Computed values

1. NbRuCoAg (Pmmm): DFT (PBEsol) E_f 0.09 eV per atom
2. Ag3Fe2VO6 (C2/m): PBE+U E_f -1.41 eV per atom
3. ordered Ta0.5Nb0.5P (P-6m2): PET-OMAD-S (machine-learned potential) E_f -0.63 eV per atom
4. ordered WSe0.5Te1.5 (P3m1): r2SCAN meta-GGA (remark: doubtful: it includes the strain energy of another functional's geometry) E_f -0.21 eV per atom
5. Pb2TiSnO6 (Pmm2): optB88-vdW E_f -2.10 eV per atom
6. SnZr2CGe2 (P3m1): vdW-DF-C09 E_f 0.16 eV per atom
7. W2TeO9 (Imma), ordered Imma structure with 44% unlike-atom pairs: DFT (PBE) E_f -1.67 eV per atom
8. MgSb2TiS6 (R3): AM05 (remark: doubtful: it includes the strain energy of another functional's geometry) E_f -0.74 eV per atom
9. YFeCu (Imma): DFT (PBE) E_f -0.05 eV per atom
10. ordered ZnSe0.5Te0.5 (Pm): r2SCAN meta-GGA E_f -0.69 eV per atom
11. Ti2SSe3 (P3m1): rev-vdW-DF2 E_f -1.14 eV per atom
12. ZrSSe, sheet: DFT (PBEsol) E_f -1.46 eV per atom